First-principles data

r²SCAN predicts that a (110)-oriented sodalite-type Sr4Al6O12S surface has an E_vac − E_VBM of 4.3 eV.

r²SCAN+rVV10 gives the (001) surface of KRe2O4F7 in P2/c an E_vac − E_VBM of 9.3 eV.

r²SCAN+rVV10 predicts that a (001)-oriented monoclinic ordered CdSnAs1.5P0.5 surface in C2 has an E_vac − E_VBM of 4.8 eV.

r²SCAN+rVV10 gives a (13-3)-oriented monoclinic Li2SnS3 surface in C2/c an E_vac − E_VBM of 6.1 eV.

r²SCAN predicts that a (010)-oriented orthorhombic ordered MgTe0.25Se0.5S0.25 surface in Pmn21 has an E_vac − E_VBM of 6.2 eV.

r²SCAN gives a (001)-oriented tetragonal NaZnAs surface in P4/nmm an E_vac − E_VBM of 2.5 eV.

r²SCAN gives a (10-1)-oriented monoclinic KSbP2S6 surface in P21 an E_vac − E_VBM of 6.3 eV.

r²SCAN+rVV10 predicts that the (130) surface of Ba2CdAs2 in Cmc21 has an E_vac − E_VBM of 3.3 eV.

r²SCAN predicts that a (0001) slab of trigonal lithium lead iodide (LiPbI3) in P-3 has an E_vac − E_VBM of 6.7 eV.

r²SCAN+rVV10 predicts that a (0001)-oriented rhombohedral ZnSn(BO3)2 surface in R-3 has an E_vac − E_VBM of 6.5 eV.

r²SCAN+rVV10 predicts that a (001)-oriented orthorhombic CNSOF5 surface in Pnma has an E_vac − E_VBM of 8.2 eV.

r²SCAN predicts that a (001) slab of orthorhombic calcium metaborate (CaB2O4) in Pbcn has an E_vac − E_VBM of 6.5 eV.

r²SCAN gives a (100)-oriented tetragonal AgPN2 surface in I-42d an E_vac − E_VBM of 5.5 eV.

r²SCAN gives a (211)-oriented tetragonal BiCu2O4 surface in I41/a an E_vac − E_VBM of 5.4 eV.

r²SCAN predicts that the (10-12) surface of Ba3SrNb2O9 in P-3m1 has an E_vac − E_VBM of 5.1 eV.

r²SCAN+rVV10 predicts that a (100)-oriented NaCl-type calcium telluride surface has an E_vac − E_VBM of 4.9 eV.

r²SCAN gives a (01-1)-oriented gamma-copper molybdate surface an E_vac − E_VBM of 7.6 eV.

r²SCAN predicts that the (102) surface of ZnIn2SnN4 in I-42m has an E_vac − E_VBM of 5.2 eV.

r²SCAN+rVV10 predicts that a (010)-oriented orthorhombic KGe3AsP2 surface in Pmc21 has an E_vac − E_VBM of 2.2 eV.

r²SCAN gives the (10-14) surface of CsK(ClO4)2 in R-3m an E_vac − E_VBM of 7.6 eV.

r²SCAN gives a (01-12)-oriented rhombohedral ZnPtF6 surface in R-3 an E_vac − E_VBM of 8.9 eV.

RPBE predicts that a (11-24)-oriented hexagonal CsHgBi surface in P63/mmc has an E_vac − E_VBM of 3.2 eV.

r²SCAN predicts that a (10-1)-oriented monoclinic Ba2PaP3 surface in C2/m has an E_vac − E_VBM of 3.6 eV.

r²SCAN gives a (012)-oriented monoclinic Gd4Si3S12 surface in P21/c an E_vac − E_VBM of 5.6 eV.